DFT results

PBEsol+D3(BJ) run on cubic Ga₇AlN₈ (space group No. 216) (remark: doubtful: it includes the strain energy of another functional's geometry) finished: enthalpy of mixing ΔH_mix from the F4̄3m end members AlN and GaN = 2.358 meV/atom
WC run on cubic GaAl₃N₄ (space group No. 215) (remark: doubtful: it includes the strain energy of another functional's geometry) finished: enthalpy of mixing ΔH_mix from the F4̄3m end members AlN and GaN = 0.065 meV/atom